r2SCAN with HSE06's shift gives amorphous SnO₂–ZnO–In₂O₃ (50.8 mol% SnO₂, 45.6 mol% ZnO, 3.6 mol% In₂O₃) (remark: a learned potential made the glass) a RI at 633 nm of 2.087.